Calculated properties

AM05 run on Al₅InAs₂Sb₄ (space group P3m1), tin on the antimony site (site 3 of 4), 1-in-12 replacement (remark: doubtful: it includes the strain energy of another functional's geometry) finished: energy of substitution = 0.99 eV
HSE06 run on cubic lanthanum sesquioxide (space group Ia3̄), sodium on the lanthanum site (site 1 of 2), 1-in-16 replacement (remark: doubtful: it includes the strain energy of another functional's geometry) finished: energy of substitution = 10.37 eV